Simulation summary

orthorhombic GeNiPdSi [Pmn2₁], (100) surface plane, thickness t = 3.5 Å by DFT-PBE → γ_surf 1.14 J m⁻²
rhombohedral Al₂InO₆Sc [R3] by SevenNet-l3i5+D3(BJ) (machine-learned potential) → compression modulus 180 GPa
beta-copper(I) chloride, (112̄0) surface plane, thickness t = 5.6 Å by DFT-PBEsol → γ_surf 0.00 J m⁻²
rhombohedral HfS₆TiZr [R3] by PET-MAD-S 1.6+D3(BJ) (machine-learned potential) → compression modulus 41 GPa
rhombohedral CK₄SeZn [R3m], (112̄0) surface plane, thickness t = 8.3 Å by DFT-PBEsol (remark: doubtful) → electron work function 1.44 eV
MgGeO2 [Pnma], (001) surface, 15.1 Å film by DFT-PBEsol → theoretical direct band gap 1.610 eV
chalcopyrite CdGeAs2 [I-42d], Ga substituting for Ge, 1 in 8 by DFT (r2SCAN) → substitution energy -0.11 eV
orthorhombic Ta₂Si (ditantalum silicide) [Ibam], As at the Si position, -1% (100) epitaxial strain, dopant fraction 1/8 by DFT (r2SCAN) → DOS within ~0.4 eV of EF 0.532 states/eV per atom
Hf2Ti4C3N3 [P1] by DFT-PBEsol → DOS within ~0.4 eV of EF 0.294 states/eV per atom
monoclinic MoReS₃Se [Pm], Cl at the S position (site 3 of 6), 16.7% Cl-doped by rev-vdW-DF2 → DOS within ~0.4 eV of EF 0.416 states/eV per atom
tetragonal BaTiO3 [P4mm], neutral Ba vacancy, 30-atom cell, from the pure elements by rSCAN (remark: doubtful: it includes the strain energy of another functional's geometry) → E_f 9.97 eV
α′-Ag3In [Pm-3m] by DFT-PBEsol → formation energy -0.06 eV per atom
hexagonal NbS₄W [P6̄m2], neutral W vacancy, 24-atom host supercell, chemical potentials taken from the elemental phases by optB86b-vdW (remark: doubtful: it includes the strain energy of another functional's geometry) → E_f 6.11 eV
AgIn [P3m1], (11-20) surface, 4.9 Å film by DFT-PBE → γ_surf 0.49 J m⁻²
γ-titanium aluminide by DFT-PBEsol → average volume per atom 15.8 Å^3/atom
PtInAl [F-43m] by DFT-PBE → average volume per atom 20.2 Å^3/atom